antipolar orthorhombic (Pbca) Hf0.5Zr0.5O2 with Y on 12.5% of the cation sites and Nb on 12.5% of the cation sites (stress-free, one quasi-random Hf12Zr12Y4Nb4O64 cell) was studied in r2SCAN (remark: not checked against measurements), where its min(a_pc, b_pc, c_pc) equals 5.042 Å, its length of the middle pseudocubic axis equals 5.103 Å and its longest pseudocubic lattice constant equals 5.258 Å.
Within r2SCAN+rVV10, monoclinic (P21/c) ZrO2 with La on 18.8% of the cation sites and compensating vacancies on 4.69% of the O sites (stress-free, one quasi-random Zr26La6O61 cell) (remark: not checked against measurements) is found to have a min(a_pc, b_pc, c_pc) of 5.235 Å, a length of the middle pseudocubic axis of 5.300 Å and a longest pseudocubic lattice constant of 5.369 Å.
tetragonal (P42/nmc) Hf0.5Zr0.5O2 with C on 3.12% of the cation sites (stress-free, one quasi-random Zr16Hf15CO64 cell) was studied in LDA (remark: not checked against measurements; the tetragonal cell is distorted, and is tetragonal only on average), where its min(a_pc, b_pc, c_pc) equals 5.025 Å, its length of the middle pseudocubic axis equals 5.031 Å and its longest pseudocubic lattice constant equals 5.105 Å.
Within r2SCAN, tetragonal (P42/nmc) HfO2 with Ba on 3.12% of the cation sites and compensating vacancies on 1.56% of the O sites (stress-free, one quasi-random Hf31BaO63 cell) (remark: not checked against measurements; the tetragonal cell is distorted, and is tetragonal only on average) is found to have a min(a_pc, b_pc, c_pc) of 5.104 Å, a length of the middle pseudocubic axis of 5.117 Å and a longest pseudocubic lattice constant of 5.143 Å.
Within LDA, t-ZrO2 (space group P42/nmc) with 6.25% Ce placed in adjacent cation planes in turn, the planes perpendicular to c of the polar phase (σ = 0, Zr30Ce2O64 supercell) is found to have a min(a_pc, b_pc, c_pc) of 5.053 Å, a length of the middle pseudocubic axis of 5.055 Å and a longest pseudocubic lattice constant of 5.125 Å.
Pbca Hf0.5Zr0.5O2 with 6.25% Sc cation-site substitution, 1.56% compensating O-site vacancies and 1.56% uncompensated O-site vacancies (zero stress, one Hf15Zr15Sc2O62 special quasirandom structure (SQS)) was studied in LDA (remark: not checked against measurements), where its min(a_pc, b_pc, c_pc) equals 4.969 Å, its length of the middle pseudocubic axis equals 5.013 Å and its longest pseudocubic lattice constant equals 5.183 Å.
Within r2SCAN, Ga-substituted Pbca Hf0.5Zr0.5O2 (antipolar orthorhombic), Ga/(all cations) = 6.25%, compensating O vacancy site fraction = 1.56% (on a (111) polar-phase template at +2% epitaxial strain, in its own energetically favored orientation, one Hf15Zr15Ga2O63 quasirandom configuration) (remark: not checked against measurements) is found to have a min(a_pc, b_pc, c_pc) of 5.064 Å, a length of the middle pseudocubic axis of 5.118 Å and a longest pseudocubic lattice constant of 5.272 Å.
Within r2SCAN+rVV10, Lu-doped m-ZrO2 (P21/c), 18.8 cat% Lu, with 4.69% compensating O vacancies (zero stress, one Zr26Lu6O61 special quasirandom structure (SQS)) (remark: not checked against measurements; the monoclinic phase is strongly distorted) is found to have a min(a_pc, b_pc, c_pc) of 5.187 Å, a length of the middle pseudocubic axis of 5.188 Å and a longest pseudocubic lattice constant of 5.325 Å.
monoclinic ZrO2 (space group P21/c) in which lanthanum substitutes for 12.5% of the cations, filling one by one consecutive cation layers normal to b of the polar phase, and 3.12% of the oxygen sites are left empty to compensate (σ = 0, Zr28La4O62 supercell) was studied in LDA (remark: not checked against measurements), where its min(a_pc, b_pc, c_pc) equals 5.162 Å, its length of the middle pseudocubic axis equals 5.204 Å and its longest pseudocubic lattice constant equals 5.276 Å.
Within LDA, monoclinic (P21/c) ZrO2 with Sc on 12.5% of the cation sites and Nb on 12.5% of the cation sites (stress-free, one quasi-random Zr24Sc4Nb4O64 cell) (remark: not checked against measurements) is found to have a min(a_pc, b_pc, c_pc) of 5.050 Å, a length of the middle pseudocubic axis of 5.152 Å and a longest pseudocubic lattice constant of 5.208 Å.
HfO2:Al (Pca2₁, 6.25% cation-site substitution, 1.56% of O sites vacant for charge balance) (on a (001) polar-phase template at -2% epitaxial strain, in its own energetically favored orientation, one Hf30Al2O63 quasirandom configuration) was studied in PBEsol (remark: not checked against measurements), where its min(a_pc, b_pc, c_pc) equals 4.898 Å, its length of the middle pseudocubic axis equals 5.114 Å and its longest pseudocubic lattice constant equals 5.235 Å.
orthorhombic antipolar Hf0.5Zr0.5O2 (space group No. 61, Pbca) containing cerium on 6.25% of its cation sites (on a (001) polar-phase template at -1% epitaxial strain, in its own energetically favored orientation, one Hf15Zr15Ce2O64 quasirandom configuration) was studied in r2SCAN+rVV10 (remark: not checked against measurements), where its min(a_pc, b_pc, c_pc) equals 5.016 Å, its length of the middle pseudocubic axis equals 5.117 Å and its longest pseudocubic lattice constant equals 5.218 Å.
ZrO2 in the monoclinic P21/c phase (+1% biaxial strain relative to the polar phase's (011) plane, lowest-energy orientation for this phase) was studied in r2SCAN (remark: not checked against measurements), where its min(a_pc, b_pc, c_pc) equals 5.037 Å, its length of the middle pseudocubic axis equals 5.264 Å and its longest pseudocubic lattice constant equals 5.339 Å.
Within r2SCAN+rVV10, HfO2 in the monoclinic P21/c phase (-2% biaxial strain relative to the polar phase's (011) plane, lowest-energy orientation for this phase) (remark: not checked against measurements) is found to have a min(a_pc, b_pc, c_pc) of 5.115 Å, a length of the middle pseudocubic axis of 5.126 Å and a longest pseudocubic lattice constant of 5.370 Å.
Within r2SCAN+rVV10, tetragonal P42/nmc ZrO2 with Gd substituting 3.12% of the cation sites and F substituting 1.56% of the anion sites (zero stress, one Zr31GdO63F special quasirandom structure (SQS)) (remark: not checked against measurements) is found to have a min(a_pc, b_pc, c_pc) of 5.095 Å, a length of the middle pseudocubic axis of 5.095 Å and a longest pseudocubic lattice constant of 5.212 Å.
Within LDA, Be-doped m-ZrO2 (P21/c), 3.12 cat% Be, with 1.56% compensating O vacancies (on a (001) polar-phase template at -2% epitaxial strain, in its own energetically favored orientation, one Zr31BeO63 quasirandom configuration) (remark: not checked against measurements) is found to have a min(a_pc, b_pc, c_pc) of 4.934 Å, a length of the middle pseudocubic axis of 5.104 Å and a longest pseudocubic lattice constant of 5.312 Å.
Within r2SCAN+rVV10, t-phase ZrO2 (P42/nmc) with 3.12% Sr (cation-site basis) and 1.56% compensating O vacancies (O-site basis) (on a (001) polar-phase template at +1% epitaxial strain, in its own energetically favored orientation, one Zr31SrO63 quasirandom configuration) (remark: not checked against measurements; the tetragonal cell is distorted, and is tetragonal only on average) is found to have a min(a_pc, b_pc, c_pc) of 5.083 Å, a length of the middle pseudocubic axis of 5.117 Å and a longest pseudocubic lattice constant of 5.334 Å.
Within r2SCAN+rVV10, tetragonal ZrO2 in P42/nmc with La at 6.25% and Ti at 3.12% of the cation sites and O vacancies at 1.56% of the O sites for charge neutrality (zero stress, one Zr29La2TiO63 special quasirandom structure (SQS)) (remark: not checked against measurements) is found to have a min(a_pc, b_pc, c_pc) of 5.121 Å, a length of the middle pseudocubic axis of 5.127 Å and a longest pseudocubic lattice constant of 5.202 Å.
Within PBEsol, antipolar orthorhombic (Pbca) ZrO2 with Gd on 3.12% of the cation sites, Ga on 3.12% of the cation sites and compensating vacancies on 1.56% of the O sites (stress-free, one quasi-random Zr30GdGaO63 cell) (remark: not checked against measurements) is found to have a min(a_pc, b_pc, c_pc) of 5.032 Å, a length of the middle pseudocubic axis of 5.086 Å and a longest pseudocubic lattice constant of 5.245 Å.
Ti-doped m-HfO2 (P21/c), 6.25 cat% Ti (on a (111) polar-phase template at +3% epitaxial strain, in its own energetically favored orientation, one Hf30Ti2O64 quasirandom configuration) was studied in LDA (remark: not checked against measurements), where its min(a_pc, b_pc, c_pc) equals 4.891 Å, its length of the middle pseudocubic axis equals 5.060 Å and its longest pseudocubic lattice constant equals 5.265 Å.
t-phase HfO2 (space group P42/nmc) with 3.12 cation% Ca and 6.25 cation% Nb (zero stress, one Hf29Nb2CaO64 special quasirandom structure (SQS)) was studied in r2SCAN (remark: not checked against measurements; the tetragonal cell is distorted, and is tetragonal only on average), where its min(a_pc, b_pc, c_pc) equals 5.083 Å, its length of the middle pseudocubic axis equals 5.089 Å and its longest pseudocubic lattice constant equals 5.163 Å.
Within r2SCAN, Sm-doped m-Hf0.5Zr0.5O2 (P21/c), 18.8 cat% Sm, with 4.69% compensating O vacancies (zero stress, one Hf13Zr13Sm6O61 special quasirandom structure (SQS)) (remark: not checked against measurements) is found to have a min(a_pc, b_pc, c_pc) of 5.229 Å, a length of the middle pseudocubic axis of 5.245 Å and a longest pseudocubic lattice constant of 5.370 Å.
Sc-doped m-HfO2 (P21/c), 6.25 cat% Sc, with 1.56% compensating O vacancies (on a (111) polar-phase template at +3% epitaxial strain, in its own energetically favored orientation, one Hf30Sc2O63 quasirandom configuration) was studied in r2SCAN+rVV10 (remark: not checked against measurements), where its min(a_pc, b_pc, c_pc) equals 4.962 Å, its length of the middle pseudocubic axis equals 5.128 Å and its longest pseudocubic lattice constant equals 5.312 Å.
Within PBEsol, ZrO2:Mg (Pca2₁, 3.12% cation-site substitution, 1.56% of O sites vacant for charge balance) (on a (001) polar-phase template at +3% epitaxial strain, in its own energetically favored orientation, one Zr31MgO63 quasirandom configuration) (remark: not checked against measurements) is found to have a min(a_pc, b_pc, c_pc) of 4.958 Å, a length of the middle pseudocubic axis of 5.200 Å and a longest pseudocubic lattice constant of 5.405 Å.
ZrO2 in the monoclinic P21/c structure with 1.56% O-site vacancies, uncompensated (sharing the in-plane lattice of the polar phase's (001) film at -2% biaxial strain, in the orientation where its own energy is lowest, Zr32O63 computational cell) was studied in r2SCAN (remark: not checked against measurements), where its min(a_pc, b_pc, c_pc) equals 4.971 Å, its length of the middle pseudocubic axis equals 5.178 Å and its longest pseudocubic lattice constant equals 5.388 Å.
tetragonal HfO2 (P42/nmc) containing 12.5 at.% Ce (cation basis) aggregated on adjacent cation sites (σ = 0, Hf28Ce4O64 supercell) was studied in PBEsol (remark: the tetragonal cell is distorted, and is tetragonal only on average), where its min(a_pc, b_pc, c_pc) equals 5.099 Å, its length of the middle pseudocubic axis equals 5.099 Å and its longest pseudocubic lattice constant equals 5.224 Å.
Ge-doped tetragonal ZrO2 (P42/nmc) with 6.25% of the cation sites substituted (zero stress, one Zr30Ge2O64 special quasirandom structure (SQS)) was studied in LDA (remark: not checked against measurements), where its min(a_pc, b_pc, c_pc) equals 5.019 Å, its length of the middle pseudocubic axis equals 5.041 Å and its longest pseudocubic lattice constant equals 5.093 Å.
Within PBEsol, Si-substituted Pca2₁ ZrO2, 6.25% of cation sites (on a (001) polar-phase template at +2% epitaxial strain, in its own energetically favored orientation, one Zr30Si2O64 quasirandom configuration) (remark: not checked against measurements; the best-oriented polar phase is strongly distorted) is found to have a min(a_pc, b_pc, c_pc) of 4.979 Å, a length of the middle pseudocubic axis of 5.139 Å and a longest pseudocubic lattice constant of 5.396 Å.
Within r2SCAN, Ge-substituted Pca2₁ ZrO2, 6.25% of cation sites (on a (001) polar-phase template at +1% epitaxial strain, in its own energetically favored orientation, one Zr30Ge2O64 quasirandom configuration) (remark: not checked against measurements) is found to have a min(a_pc, b_pc, c_pc) of 5.030 Å, a length of the middle pseudocubic axis of 5.104 Å and a longest pseudocubic lattice constant of 5.372 Å.
tetragonal P42/nmc HfO2 with Al substituting 6.25% of the cation sites and F substituting 3.12% of the anion sites (zero stress, one Hf30Al2O62F2 special quasirandom structure (SQS)) was studied in HSE06 (remark: not checked against measurements; the tetragonal cell is distorted, and is tetragonal only on average), where its min(a_pc, b_pc, c_pc) equals 5.056 Å, its length of the middle pseudocubic axis equals 5.064 Å and its longest pseudocubic lattice constant equals 5.207 Å.
Within r2SCAN+rVV10, t-phase ZrO2 (P42/nmc) with 3.12% Ca (cation-site basis) and 1.56% compensating O vacancies (O-site basis) (on a (111) polar-phase template at +1% epitaxial strain, in its own energetically favored orientation, one Zr31CaO63 quasirandom configuration) (remark: not checked against measurements) is found to have a min(a_pc, b_pc, c_pc) of 5.110 Å, a length of the middle pseudocubic axis of 5.112 Å and a longest pseudocubic lattice constant of 5.220 Å.
tetragonal (P42/nmc) HfO2 with Si on 6.25% of the cation sites (clamped to the polar phase's (111) plane at 0% biaxial strain, in its own lowest orientation, one quasi-random Hf30Si2O64 cell) was studied in r2SCAN+rVV10 (remark: not checked against measurements; the tetragonal cell is distorted, and is tetragonal only on average), where its min(a_pc, b_pc, c_pc) equals 5.049 Å, its length of the middle pseudocubic axis equals 5.070 Å and its longest pseudocubic lattice constant equals 5.209 Å.